formula & system & method & shortest In-In internuclear distance in the cluster [Å] & d_min(Ge_surf) [Å] & net atomic charge summed over the cluster, Bader method [e] & net Hirshfeld spin moment of the cluster [μB] & E_adh (vs. isolated cluster at its as-adsorbed geometry, positive if bound) [eV] \\
\hline
In_3 supported on non-terminated Ge(100) with a p(2×2) buckled-dimer structure & lowest heaped or upright form & r²SCAN+rVV10 & 2.96 & 2.67 & 0.76 & 0.0 & 4.07 \\